Simulation summary

| crystal | space group | system | method | remark | binding energy Eb between the vacancy and the B interstitial (zero-point vibrations omitted, positive if binding is favourable) [eV] | B–vacancy binding energy (relative to interstitial B, positive for attraction, with r2SCAN ZPE correction) [eV] |
|---|---|---|---|---|---|---|
| Al3Ru2 | #139 | B at a vacancy trap on the Al sublattice, the lowest of the inequivalent Al sites, B next to 4 Ru and 1 Al | RPBE on rescaled r2SCAN geometries | not checked against measurements | 2.66 | 2.69 |